Simulation summary

Hf2SrBaO6 [Fm-3m, no. 225] was studied in DFT (PBE), where its CBM effective mass equals 0.47 m_0.